Task: estimate the HSE06 result for ScCsGeBr3Cl3 in #1 (on the lattice of RbScGeBr3Cl3).
Answer: calculated electronic band gap 4.01 eV

Q: What does GAM give for PtNa2Se2 in #36?
A: The calculated electronic band gap is 0.94 eV.

Task: estimate the HSE06 result for Al2GaP3 in #156 (at 8 GPa).
Answer: calculated electronic band gap 2.10 eV

Task: estimate the HSE06+D3(BJ) result for TaNaOCl4 in #5 (-1.6% biaxial strain in the (100) plane).
Answer: calculated electronic band gap 4.02 eV

Q: What does PBEsol+DMFT give for Co2TaB4 in #71?
A: The calculated electronic band gap is 0.00 eV.

Q: What does PBEsol give for Zn5BeS4Te2 in #8?
A: The calculated electronic band gap is 0.91 eV.

Task: estimate the PBEsol result for ScZn3InO6 in R3m (at 4 GPa).
Answer: calculated electronic band gap 1.38 eV

Task: estimate the TASK result for Sb2GeTe4 in #12.
Answer: calculated electronic band gap 0.00 eV

Q: What does HSEsol give for ZnMnSe2 in #115 (remark: not the ground state)?
A: The calculated electronic band gap is 1.68 eV.

Task: estimate the SOGGA result for InZnLu2 in #123.
Answer: calculated electronic band gap 0.00 eV

Task: estimate the WC result for scheelite-type WBaO4 (at 1.5 GPa).
Answer: calculated electronic band gap 4.55 eV

Task: estimate the vdW-DF3-opt2 result for rock-salt InSe in #225 (+1.5% biaxial strain in the (001) plane).
Answer: calculated electronic band gap 0.00 eV
Experimentally, unstrained InSe (phase not stated) has a band gap of 1.32 eV (0 K).